| Crystal | Symmetry | System | Functional | Result |
|---|---|---|---|---|
| V2GaYO8 | I-4 | at the lattice parameters of YScV2O8 | r²SCAN | mean distance to the nearest neighbour 1.819 Å; mean distance from the Ga site to its 8 nearest neighbours 2.229 Å |
| Sn2BaTe3 | P-3m1 | at the lattice parameters of SrSn2Te3 | r²SCAN | mean distance to the nearest neighbour 3.220 Å; mean distance from the Ba site to its 6 nearest neighbours 3.411 Å |
| LiRuO3 | Pmmm | at the lattice parameters of RuAgO3 | r²SCAN | mean distance to the nearest neighbour 1.986 Å; mean distance from the Li site to its 4 nearest neighbours 2.287 Å |
| TaIr2Cu | P4/mmm | on the lattice of TaCo2Cu | r²SCAN | mean distance to the nearest neighbour 2.529 Å; mean distance from the Ir site to its 12 nearest neighbours 2.581 Å |
| PbB2SnO6 | R-3 | uniaxial ε_[0001] = +3%, ε_⊥ = 0 | r²SCAN | mean distance to the nearest neighbour 1.571 Å; shortest distance from B to its first shell of neighbours 1.379 Å; longest distance from B to its first shell of neighbours 1.379 Å |
| ordered Mg0.25Zn0.75S0.75Se0.25 | R3m | at the lattice parameters of CdZn3S3Se | r²SCAN | mean distance to the nearest neighbour 2.395 Å; mean distance from the Mg site to its 4 nearest neighbours 2.477 Å |
| NiRu2W | P4/mmm | at the lattice parameters of NbRu2Ni | r²SCAN | mean distance to the nearest neighbour 2.672 Å; mean distance from the W site to its 12 nearest neighbours 2.686 Å |
| zinc-blende beryllium telluride | - | uniaxial ε_[001] = +1%, ε_⊥ = 0 | r²SCAN | mean distance to the nearest neighbour 2.460 Å; shortest distance from Te to its first shell of neighbours 2.460 Å; longest distance from Te to its first shell of neighbours 2.460 Å |
| AuRhHf2 | P4/mmm | at the lattice parameters of Hf2RhZn | r²SCAN | mean distance to the nearest neighbour 2.809 Å; mean distance from the Au site to its 14 nearest neighbours 3.046 Å |
| MoZn2Al | P4/mmm | +1.5% shear strain between [100] and [001] | r²SCAN | mean distance to the nearest neighbour 2.661 Å; shortest distance from Zn to its first shell of neighbours 2.661 Å; longest distance from Zn to its first shell of neighbours 2.772 Å |
| GaPd | Pnma | at the lattice parameters of PdSn | PBEsol | mean distance to the nearest neighbour 2.639 Å; mean distance from the Ga site to its 6 nearest neighbours 2.692 Å |
| ZnMn3C | Pm-3m | (110)-plane biaxial strain: +2.4%, cell clamped out of plane | r²SCAN | mean distance to the nearest neighbour 2.172 Å; shortest distance from C to its first shell of neighbours 2.007 Å; longest distance from C to its first shell of neighbours 2.031 Å |
| MgSiN2 | R3m | on the lattice of MgGeN2 | r²SCAN | mean distance to the nearest neighbour 1.820 Å; mean distance from the Si site to its first shell of neighbours 1.652 Å |
| AlGa2B3N2P4 | Cm | (001)-plane biaxial strain: +1.5%, cell clamped out of plane | HSE06 | mean distance to the nearest neighbour 1.882 Å; shortest distance from Al to its first shell of neighbours 2.222 Å; longest distance from Al to its first shell of neighbours 2.277 Å |
| In4CsBr5 | I4/m | at the lattice parameters of CsIn4I5 | r²SCAN | mean distance to the nearest neighbour 3.133 Å; mean distance from the Br site to its 6 nearest neighbours 3.576 Å |
| ordered CdSnP1.5Sb0.5 | C2 | (010)-plane biaxial strain: +4.5%, cell clamped out of plane | r²SCAN | mean distance to the nearest neighbour 2.652 Å; shortest distance from Cd to its first shell of neighbours 2.654 Å; longest distance from Cd to its first shell of neighbours 2.873 Å |